First-principles data

low-density amorphous InGaZnO4 (5.24 g/cm³), O atom (bonded to 2 In, 1 Ga and 1 Zn; 2.99 Å from the defect) at an O vacancy holding two H (charge 0; as two H on metals; the missing O was bonded to 2 In and 2 Zn; nearest metals In at 1.9 Å, In at 2.2 Å, Zn at 2.3 Å, Zn at 2.3 Å and Ga at 3.4 Å) by r2SCAN meta-GGA (remark: such values missed their lab check; a learned potential made the glass) → oxygen-17 quadrupolar coupling C_Q -2.69 MHz, asymmetry parameter η of the electric field gradient tensor 0.73